Computed values

| Formula | Space group | System | Functional | Remark | Principal ¹¹B hyperfine value (smallest in size) [MHz] | Principal ¹¹B hyperfine value (middle in size) [MHz] | Principal ¹¹B hyperfine value (largest in size) [MHz] | Core-polarization part of the isotropic ¹¹B hyperfine coupling [MHz] |
|---|---|---|---|---|---|---|---|---|
| h-BN | - | pair made of O at the N position and antisite B on the N sublattice (O_N–B_N), at the measured lattice, charge 0, spin 1/2, about C1 symmetry, nucleus: B with 2 N at 1.44 to 1.46 Å and 1 B at 1.57 Å, 1.57 Å from the atom with the most spin | HSE | in a test radical the isotropic part was over 25% off the all-electron value | -5.93 | -18.2 | -20.4 | -4.56 |
| wurtzite AlN | P6₃mc | pair made of Mg at the Al position and B at the Al position (Mg_Al–B_Al), charge 0, spin 1/2, about Cs symmetry, nucleus: B with 3 N at 1.47 to 1.54 Å, part of the defect, 2.77 Å from the atom with the most spin | HSE | in a test radical the isotropic part was over 25% off the all-electron value | -0.88 | -1.05 | 1.05 | 0.85 |